Computed values

gaseous SiHFClBr⁻, doublet, anion of: bromochlorofluorosilane; ωB97X-D3(BJ); Br-Si-H angle 95 degrees; Cl-Si-F angle 96 degrees; Cl-Si-H angle 96 degrees; F-Si-H angle 106 degrees